DFT results

## CuGaAl [P4/nmm], (100) surface, 22.4 Å film
HSE results
calculated E_g: 0.0 eV

## Mg1 Pb2 S3 [P3̄m1], (112̄0)-oriented surface, 12.0 Å thick layer
MS1 results
remark: doubtful: the cells may differ in a second way, such as a distortion that only some of them made, so their differences needn't come from the stated change
electron affinity (EA): 3.2 eV

## C1 Mg2 O1 Sc6 [Fm3̄m], Zn-on-Mg substitution (Zn_Mg), on 1 of 6 sublattice sites
r2SCAN+SOC results
substitution energy E_sub: -0.7 eV

## Co1 Cu1 P2 Sr2 [P6̄m2]
GGA-PBEsol results
B_0: 79 GPa